Simulation summary

crystal  space group  system  measured  method  remark  compression modulus [GPa]
cesium mercury scandium chloride CsHgScCl6  P312  -  -  GGA-PBEsol  -  16
Li3AuZn  C2/c  -  -  PET-OMat-S (machine-learned potential)  -  39
indium thallium fluoride InTlF6  R-3  in the BiTlF6 lattice  -  r²SCAN  -  10
Sr4RhAg3 intermetallic  R-3m  -  -  HSE  -  31
zirconium hafnium tin sulfide ZrHfSnS6  P3m1  in the ZrHfSnSe6 lattice  -  rev-vdW-DF2  -  15
MgTiRh4Zn2 intermetallic  P4/mmm  -  -  PET-OMAD-S (machine-learned potential)  -  174
cubic perovskite rubidium manganese trichloride  -  -  -  MACE-MPA-0 (machine-learned potential)  -  40
cesium ytterbium sulfide CsYbS2  P63/mmc  -  -  MACE-MPA-0 (machine-learned potential)  -  25
HfPtGe  Pnma  on the lattice of WPtGe  -  GGA-PBEsol  -  286
Ti5Co4Ag intermetallic  P4/mmm  -  -  EAM (force field)  doubtful: it relaxed to a cell whose proportions differ from the given one's by over 8%  129
Sc2MoO6  I-42m  -  -  PET-OMAD-S (machine-learned potential)  -  153
CrIr3 intermetallic  Pm-3m  -  -  PET-OMat-S (machine-learned potential)  -  311
thallium gallium fluoride TlGaF6  R-3  in the InGaF6 lattice  -  r²SCAN  -  43
hafnium tin carbide Hf4SnC3  P63/mmc  -  -  PET-OMAD-S (machine-learned potential)  -  166
magnesium lanthanum sulfide MgLa3S  Pmmm  -  -  GGA-PBEsol  -  32
platinum germanide Pt7Ge  Fm-3m  -  -  r²SCAN  -  251
Hf4C3N  Cmmm  -  -  MACE-MPA-0 (machine-learned potential)  -  294
Al6VCrMn8 intermetallic  I4/mmm  -  -  GGA-PBEsol  doubtful  185
NbO2 (niobium dioxide)  I41/amd  -  NbO2 (tetragonal, I41/a): bulk modulus 235.8 GPa (298 K, adiabatic, Hill average from single-crystal constants, ultrasonic pulse)  HSE  -  213
cesium cobalt fluoride Cs2CoF5  P4/mmm  -  -  PET-OMat-S (machine-learned potential)  -  22
rubidium tin antimonide Rb2SnSb2  Ibam  -  -  r²SCAN  -  15
BaScTe2F  P4/mmm  -  -  GGA-PBEsol  -  55
hafnium zirconium niobium selenide HfZrNbSe6  P3m1  -  -  PET-OMat-S (machine-learned potential)  doubtful: it relaxed to a cell whose proportions differ from the given one's by over 8%  84
lead cadmium selenide PbCd4Se5  I-4  -  -  r²SCAN  -  47
B4As3N  P-43m  -  -  r²SCAN  -  169
CdCr2GeO6  R3  in the CdCr2SnO6 lattice  -  GGA-PBEsol  -  154
WCo4 intermetallic  I4/m  -  -  r²SCAN  -  243
Mg2Zr4CN  P-3m1  -  -  PET-OMAD-S (machine-learned potential)  -  83
Ge2Bi2Te5  P1  P1 order with 61% unlike pairs  -  PET-OMat-S (machine-learned potential)  -  20
Mo8Pd intermetallic  I4/mmm  -  -  r²SCAN  -  253
WCoCu4  F-43m  -  -  MACE-MPA-0 (machine-learned potential)  -  204
zinc copper oxide Zn7CuO8  P4/mmm  -  -  MACE-MPA-0 (machine-learned potential)  -  180